First-principles data

## Ga₄Co₅Mn (P4/mmm)
HSEsol results
calculated bandgap: 0.00 eV

## CeScNi2Bi2 (P-4m2)
DFT-PBEsol results
calculated bandgap: 0.00 eV

## RuSe₂ (P4₂/mnm)
WC results
calculated bandgap: 0.00 eV
measured: RuSe2 (pyrite, Pa-3): optical gap = 1.0 eV (polycrystal)

## Hf2Co3Ge (P63/mmc)
BEEF-vdW results
calculated bandgap: 0.00 eV

## CdTl₂GeO₄ (I4̄), on the lattice of K2CdGeO4
DFT-HSE06 results
calculated bandgap: 2.92 eV

## Al₄Ir₂Mn (R3̄m)
BEEF-vdW results
calculated bandgap: 0.00 eV

## Pt₂K₂RbCsTe₄ (C2)
DFT-r2SCAN results
calculated bandgap: 1.16 eV

## GaCl₃ (P2₁/c), at 8 GPa
DD-r2SCANH results
calculated bandgap: 5.47 eV

## Mo₂MnMgO₈ (P2), +1% biaxial strain in the (010) plane
mBJ results
calculated bandgap: 1.51 eV

## Ti₅Co₆Nb (Cmmm)
DFT-PBEsol results
calculated bandgap: 0.00 eV

## W₄Se₅O₃ (Cm)
r2SCAN+D3(BJ) results
calculated bandgap: 0.71 eV

## MgLi₂Br₄ (Cmmm), +1.6% uniaxial strain along [010], other dimensions held
DFT-HSE06 results
calculated bandgap: 5.81 eV

## Rh₅Ta (Cmmm), +1% biaxial strain in the (010) plane
DFT-PBEsol results
calculated bandgap: 0.00 eV

## ZnFr₄P₂ (R3̄m), on the lattice of Fr4CdP2
DFT-HSE06 results
calculated bandgap: 0.79 eV

## Ga₂Zn₆Ag₃BO₁₂ (I222), +2.25% biaxial strain in the (010) plane
DFT-PBEsol results
calculated bandgap: 0.00 eV

## C8H7ClO2Ru (P-1)
DFT-r2SCAN results
calculated bandgap: 2.93 eV

## Ni₂PtRh₂Fe₃ (Cm)
PBEsol+DMFT results
calculated bandgap: 0.00 eV

## V₅Se₂ (I4/mmm), on the lattice of Nb5Se2
rVV10 results
calculated bandgap: 0.00 eV

## Al₂Bi₂BaO₇ (R32), -1% uniaxial strain along [0001]
TPSS results
calculated bandgap: 3.57 eV

## MgCaRb₂As₂ (P4̄m2)
DFT-HSE06 results
calculated bandgap: 1.77 eV

## Ba2PbScTi2O9 (P-3m1)
DFT-r2SCAN results
calculated bandgap: 0.00 eV

## ZnFe₃ (R3̄m), spins ferromagnetic
MS-PBEl results
calculated bandgap: 0.00 eV

## InSeS (C2/m)
DD-RSH-CAM results
calculated bandgap: 1.50 eV

## Bi₄Ag₂Mg₂Sr₃ (P3̄m1), +1.2% biaxial strain in the (0001) plane
DFT-HSE06 results
calculated bandgap: 0.00 eV

## Cs2AgAuSe2 (P-6m2)
HSE12 results
calculated bandgap: 0.29 eV

## AlCr₂YO₆ (R3)
TASK results
calculated bandgap: 1.77 eV

## VRaF₆ (R3̄m)
DFT-HSE06 results
calculated bandgap: 3.24 eV

## SiTe (Cmc2₁), +1.5% uniaxial strain along [001], other dimensions held
SCAN0 results
calculated bandgap: 1.69 eV
measured: unstrained SiTe (amorphous): optical gap = 1.24 eV (mobility edge to mobility edge transition, pump-probe reflectivity)

## Nb₂Ni₂Si₃Ge (P4mm)
AM05 results
calculated bandgap: 0.00 eV

## TiBi₂CaO₆ (R3), at 16 GPa
LAK results
calculated bandgap: 3.31 eV

## PtIrMnTi (Pmmm)
DFT-r2SCAN results
calculated bandgap: 0.00 eV

## SrMgPt4Sn2 (R-3m)
optB88-vdW results
calculated bandgap: 0.00 eV